Calculated properties

Crystal & Space group & Case & Theory & Calculated band gap [eV] & observed \\
\hline
W2TiC2Si & Cm & - & HSEsol+SOC & 0.0 & - \\
V3Al & Pm-3n & +0.75% uniaxial strain along [110] & DFT-r2SCAN & 0.0 & unstrained V3Al (A15, Pm-3n): band gap 0 eV (a metal, no gap) \\
ordered Ge$_{0.5}$Si$_{0.5}$ & I4/mmm & - & DFT-r2SCAN & 0.0 & Ge0.5Si0.5 (alloy, amorphous): optical gap 1.45 eV (film, hydrogenated a-Si,Ge:H, about 50 at.% Ge, glow discharge, Tauc plot) \\
Hg2Mg3S4Se & R3m & - & r²SCAN+D4 & 0.6 & - \\
PbRu$_2$O$_6$ & P$\bar{3}$1m & in the unit cell of PbMn$_2$O$_6$ & DFT (LDA) & 0.0 & - \\
CsNaS & R$\bar{3}$m & - & DSH & 4.3 & - \\
BaTiN2 & I-42d & at 20 GPa & DD-r²SCANH & 3.0 & - \\
Na$_4$Cd$_2$S$_2$TeSe & Cm & - & DFT-HSE06 & 2.0 & - \\